1. monoclinic ZrO2 (P21/c), Mg on Zr's site next to interstitial H, charge -1: r2SCAN (remark: such values missed their lab check, which had only other elements) initial-state Zr 3d binding-energy shift from the perfect crystal (one atom 3.1 Å from the defect's centre) -0.10 eV, initial-state Zr 3d binding-energy shift from the perfect crystal (one atom 3.3 Å from the defect's centre) -0.09 eV, initial-state Zr 3d binding-energy shift from the perfect crystal (one atom 3.7 Å from the defect's centre) -0.33 eV, initial-state Zr 3d binding-energy shift from the perfect crystal (one atom 3.9 Å from the defect's centre) -0.12 eV
2. HfZrO4 (Pc), vacancy of O next to interstitial H, polar orthorhombic phase, Hf and Zr in alternate (001) planes, charge -1, on the O site with 2 Hf at 2.13 to 2.25 Å and 2 Zr at 2.13 to 2.26 Å: r2SCAN (remark: such values missed their lab check, which had only other elements) initial-state Zr 3d binding-energy shift from the perfect crystal (one atom 2.0 Å from the defect's centre) -0.80 eV, initial-state Zr 3d binding-energy shift from the perfect crystal (one atom 2.1 Å from the defect's centre) -0.83 eV, initial-state Zr 3d binding-energy shift from the perfect crystal (one atom 3.7 Å from the defect's centre) -0.16 eV